Simulation summary

Formula  Symmetry  System  Theory  Computed E<sub>g</sub> [eV]  lab value
MoSeTe  P-6m2, no. 187  (0001)-plane biaxial strain: -3%  HSE06@PBE  0.85  -
HfSnSe<sub>4</sub>  P-3m1, no. 164  -  HSE06  0.94  -
2H-zinc sulphide  -  -  PBEsol  2.36  band gap = 3.91 eV (2H, 2 K, gap at Gamma)
TaMnGa2  Cmmm  -  PBE  0.00  -
Ge<sub>2</sub>STe  Cm, no. 8  (100)-plane biaxial strain: -2%  HSE06@PBE  0.49  -
cubic scandia  Ia-3, no. 206  +1.12% shear, axes [001] and [110]  PBE  3.87  unstrained Sc2O3 (bixbyite, Ia-3): band gap = 6.3 eV
3R-molybdenum disulphide  -  -  PBE  0.75  -
CaSrO<sub>4</sub>  I422, no. 97  +1.5% strain applied along the [001] axis  vdW-DF2  2.26  -